Simulation summary

* clean Ru(0001) surface, reaction Ru(EtCp)2 → C14H17Ru* + H* (by C-H scission; Ru(EtCp)2 = bis(ethylcyclopentadienyl)ruthenium) at a full inhibitor layer of pyridine (bound by pyridine → pyridine*; 2.5 per nm²), less one molecule per cell,, lateral cell area: 1.57 nm²: r²SCAN+rVV10 Bader net atomic charge of the reacting Ru at the saddle point 0.09 e, Bader net atomic charge of the reacting C at the saddle point -0.33 e, Bader net atomic charge of the reacting H at the saddle point 0.00 e